Computed values

We ran DD-PBE0 on HSE06 geometries on manganese replacing hafnium in ordered Hf0.5Zr0.5O2 (space group Pc, #7) (polar orthorhombic phase, Hf and Zr in alternate (001) planes, charge -2, spin 5/2, about C1 symmetry) and found that its net spin on all the Hf atoms is 0.02 electrons, its net spin on all the Mn atoms is 4.65 electrons, its net spin on all the O atoms is 0.30 electrons and its net spin on all the Zr atoms is 0.03 electrons.

When a lithium interstitial defect neighboring titanium replacing hafnium in monoclinic HfO2 (charge -1, spin 1, about C1 symmetry) is calculated with hybrid DFT (HSE06), the net spin on all the Hf atoms is 0.11 electrons, the net spin on all the Li atoms is 0.05 electrons, the net spin on all the O atoms is 0.26 electrons and the net spin on all the Ti atoms is 1.58 electrons.